[GFN1-xTB (tight binding)] Al2B5N7 in C2, P substituting for N (site 1 of 4), 3.57% P: calculated largest energy gap near the Fermi level = 3.178 eV, calculated energy separation between the highest filled and lowest empty states = 3.178 eV
[DD-r2SCANH] Tl2Cu2ZrS4 in P-1, Se substituting for S (3-fold site), 1 in 12: calculated largest energy gap near the Fermi level = 0.967 eV, calculated energy separation between the highest filled and lowest empty states = 0.967 eV
[MVS] silver gallium aluminum selenide (Ag3Ga2AlSe6) in #82, mercury substituting for gallium (site 2 of 3), 1-in-4 replacement (remark: doubtful: the moment doesn't fit the electron count, so bands are partly filled on this k-mesh): calculated largest energy gap near the Fermi level = 1.764 eV, calculated energy separation between the highest filled and lowest empty states = 0.000 eV
[DFT-PBEsol] hafnium vanadium molybdenum oxide (HfV2MoO6) in #146 (remark: doubtful): calculated largest energy gap near the Fermi level = 0.496 eV
[evGW0@r2SCAN] cadmium mercury zinc selenide (Cd2HgZn3Se6) in #8, sulfur substituting for selenium (next to 1 Cd, 2 Hg and 1 Zn), 1-in-18 replacement: calculated largest energy gap near the Fermi level = 1.429 eV, calculated energy separation between the highest filled and lowest empty states = 1.429 eV
[DFT-PBEsol] Hf5ZrN4O6 in Cm: calculated largest energy gap near the Fermi level = 2.997 eV, calculated energy separation between the highest filled and lowest empty states = 2.997 eV
[DFT-r2SCAN] lanthanum yttrium oxide (LaYO3) in #187, arsenic substituting for oxygen, 1-in-18 replacement: calculated largest energy gap near the Fermi level = 0.881 eV, calculated energy separation between the highest filled and lowest empty states = 0.881 eV
[rSCAN] ordered LiBa0.5Ca0.5P in #164: calculated largest energy gap near the Fermi level = 1.044 eV, calculated energy separation between the highest filled and lowest empty states = 1.044 eV